Computed values

single Rh adatom at a B-type step on Rh(111) with Mn in every other edge site / transition-state theory on r²SCAN+rVV10 with PBEsol's prefactor (remark: this method missed its lab check on barriers; the adatom is metastable, as it's lower once it enters or rearranges the surface; the added element's arrangement is assumed; the prefactor is assumed, and may be tenfold off; only a scale, as the barrier is under 3 kT) / exchange-mediated step-descent rate per path, 25 °C: 4.7e+11 s⁻¹ / exchange-mediated step-descent rate per path, 100 °C: 6.5e+11 s⁻¹ / exchange-mediated step-descent rate per path, 250 °C: 9.2e+11 s⁻¹ / exchange-mediated step-descent rate per path, 400 °C: 1.1e+12 s⁻¹
lone copper adatom at an A step on Cu(111) whose edge has aluminum in every second site / transition-state theory on RPBE with r²SCAN+rVV10's prefactor (remark: the same calculation in r2SCAN+rVV10 missed its lab check on barriers; the added element's arrangement is assumed; the prefactor is assumed, and may be tenfold off) / exchange-mediated step-descent rate per path, 25 °C: 1.6e+08 s⁻¹ / exchange-mediated step-descent rate per path, 100 °C: 1.1e+09 s⁻¹ / exchange-mediated step-descent rate per path, 250 °C: 9.3e+09 s⁻¹ / exchange-mediated step-descent rate per path, 400 °C: 3.1e+10 s⁻¹
single Ir adatom at a B-type step on Ir(111) with Cu in every other edge site / transition-state theory on r²SCAN+rVV10 (remark: this method missed its lab check on barriers; the adatom is metastable, as it's lower once it enters or rearranges the surface; the added element's arrangement is assumed; the prefactor is assumed, and may be tenfold off) / exchange-mediated step-descent rate per path, 25 °C: 3200 s⁻¹ / exchange-mediated step-descent rate per path, 100 °C: 190000 s⁻¹ / exchange-mediated step-descent rate per path, 250 °C: 2.1e+07 s⁻¹ / exchange-mediated step-descent rate per path, 400 °C: 2.8e+08 s⁻¹
single Ru adatom at a B step of stepped Ru(0001) (triangular microfacet, every third step-edge site being Ge) / transition-state theory on r²SCAN+rVV10 with PBEsol's prefactor (remark: this method missed its lab check on barriers; the adatom is metastable, as it's lower once it enters or rearranges the surface; the program warned about an electronic state; functionals disagree on its spin; the slab's magnetism may be an artefact; the added element's arrangement is assumed; the prefactor is assumed, and may be tenfold off; only a scale, as the barrier is under 3 kT) / exchange-mediated step-descent rate per path, 25 °C: 2.6e+11 s⁻¹ / exchange-mediated step-descent rate per path, 100 °C: 4.3e+11 s⁻¹ / exchange-mediated step-descent rate per path, 250 °C: 7.9e+11 s⁻¹ / exchange-mediated step-descent rate per path, 400 °C: 1.1e+12 s⁻¹